DFT results

IrAl in Pm-3m, Mo substituting for Al at the (110) antiphase boundary, R = 1/2[1-11], after in-plane sliding away from the ideal structure by DFT (r2SCAN) -> magnetic moment of Mo far from the fault 1.49 μ_B
Ir (iridium) in Fm-3m, solute element Mo at the (111)-oriented free surface, vicinal (332) face without reconstruction, 12.5 Å terraces separated by close-packed B ledges (triangular microfacets), one ledge-attached Mo adatom per 8.1 Å of ledge by DFT-PBEsol -> local magnetic moment on Mo 0.0 μ_B